According to r2SCAN, the (110) surface of B2 CoFe (space group Pm-3m) (6.0 Å film) has a magnetization M of 2.34 Bohr magnetons per atom.
At the PBEsol level, a slab cut parallel to the (112̄0) plane of intermetallic NiCu (thickness ≈ 7 Å, indexed as {110} in the underlying cubic cell, Pt substituted for the outermost Cu) shows a magnetization M of 0.33 Bohr magnetons per atom.
At the BLYP level, a (100) slab of intermetallic MnFe₆ (space group C2/m, No. 12) (thickness t = 8.7 Å) shows a magnetization M of 2.17 Bohr magnetons per atom.
At the PBE level, B20 MnSi (space group P2₁3, No. 198) shows a magnetization M of 0.49 Bohr magnetons per atom. In experiments on it, the saturation moment per atom is 0.2 μB (B20, spontaneous moment per Mn; helimagnetic in zero field).
At the PBE level, a slab cut parallel to the (0001) plane of intermetallic Fe₃Sn (about 8 Å thick, with gallium in place of the outermost tin) shows a magnetization M of 1.77 Bohr magnetons per atom.
At the LDA level, the (001) surface of MnAu2 (space group I4/mmm) (8.7 Å film) shows a magnetization M of 1.37 Bohr magnetons per atom.
At the PBEsol level, a slab cut parallel to the (100) plane of RuCoGeSi (slab thickness of about 14 Å, indexed in the ordered cell, Ge atoms nearest the surface replaced with Pd) shows a magnetization M of 0.26 Bohr magnetons per atom.
At the PBEsol level, a (100) film of MnP (about 8 Å thick) shows a magnetization M of 0.82 Bohr magnetons per atom.